the perovskite polymorph of SrZrO₃ (orthorhombic Pnma film, (111) epitaxy, isotropic in-plane strain 0%) was studied in DD-PBE0 on r²SCAN+rVV10 geometries (remark: not checked against measurements), where its theoretical band gap equals 5.77 eV.
Within DFT (r2SCAN), a pair made of C at the B position and the H interstitial (C_B–Hᵢ) in cubic BN in F4̄3m (minimum-energy configuration at every charge state) (remark: not checked against measurements) is found to have a minimum eigenvalue of the elastic dipole tensor P(q = +1), electron chemical potential at the VBM (positive for a defect that expands the host) of 0.5 eV, a middle eigenvalue of the elastic dipole tensor, charge state +1, EF at the valence band maximum (positive for lattice expansion) of 0.5 eV and a P1 in the +1 charge state for EF = Ev (elastic dipole principal values ordered P1 ≥ P2 ≥ P3, positive for dilatation of the crystal) of 30.5 eV.
Within rev-vdW-DF2, the reaction NHN* → N2* + H* on Mo(321) is found to have a length of the breaking N-H bond in the transition state of 1.35 Å, a magnitude of the imaginary frequency at the transition state in the rigid-slab approximation of 1251 cm-1, a net atomic Bader charges summed over the adsorbate in the transition state of -1.51 e and a change in forward activation energy on including zero-point energy of -0.15 eV.
gaseous BiF (name: bismuth monofluoride) was studied in ωB97X-D3(BJ), where its vibrational zero-point energy equals 0.035 eV and its harmonic wave number ν̃_harm equals 561 cm-1.
the gas-phase dissociative ionization e⁻ + SiMe(NCO) → Si(NCO)⁺ + CH3 + 2 e⁻ was studied in ωB97M-V//ωB97X-D3(BJ) (remark: not checked against measurements), where its Eth (thermochemical, 0 K) equals 9.91 eV.
H2O adsorbed on Ge(100)-(2×1), with one Cl on each dimer atom (coverage 0.78 per nm², intact) was studied in r²SCAN+rVV10 (remark: not checked against measurements), where its binding energy to the surface (negative if bound) equals -0.58 eV.
a onefold-coordinated O atom bonded to a single Hf near the interface of amorphous HfO₂ on monolayer MoS₂ (2.0 Å into the a-HfO₂ from interface 1) was studied in HSE06+D3(BJ) (remark: one site in one model; a metastable level; this method missed its lab check; includes rebonding), where its configuration-coordinate difference ΔQ between the +1 and 0 charge states equals 11.4 amu^½ Å.
A Zn atom (bonded to 4 O at 1.93 to 1.96 Å) in a-InGaZnO (In:Ga:Zn = 2:2:1) (no defects, quench #8) was studied in DFT (r2SCAN) (remark: such values missed their lab check; a learned potential made the glass), where its ⁶⁷Zn quadrupole coupling C_Q (eQV_zz/h) equals -7.6 MHz and its ηQ equals 0.57.
The reaction H(g) + H* → H2(g) (abstraction by a radical) at a surface Si atom on Si(001)-(2×1)-H surface with the in-plane lattice strained −1.5% from its unstrained value (surface supercell of 2.29 nm²) was studied in HSE06-D3(BJ)//r²SCAN+rVV10 (remark: not checked against measurements), where its energy change on going from the separated reactants to the separated products equals -1.07 eV, its product-complex energy relative to the separated reactants (products adsorbed, not yet desorbed) equals -1.12 eV and its ΔE_des of the gaseous product equals 0.05 eV.
A Ga atom (bonded to 4 O at 1.81 to 1.94 Å) in a-InGaZnO (In:Ga:Zn = 1:3:2) (no defects, quench #4) was studied in LAK on r²SCAN geometries (remark: such values missed their lab check; a learned potential made the glass), where its quadrupole interaction constant C_Q of the ⁷¹Ga nucleus equals 26.9 MHz.
the intermediate in the aqueous cleavage of the Si-Br bond of SiH(SiH3)2-Br (a cluster model of silicon after a halogen's etch) by water (3 further explicit waters, in pure water, associative path; at this point: adduct) was studied in ωB97M-V/SMD//B3LYP-D4, where its Wiberg bond order between the central Si and the leaving Br equals 0.33, its IAO partial charge of the central Si equals 0.51 e, its q_IAO(leaving Br) equals -0.69 e and its bond order (Wiberg) of the new Si–O linkage equals 0.45.
Within CCSD(T)//PBE0-D3(BJ), the gas-phase reaction Ge(allyl)2 → Ge(allyl) + allyl (remark: not checked against measurements; the program warned about an electronic state) is found to have a reaction enthalpy for bond cleavage at 298 K of 206.1 kJ mol⁻¹.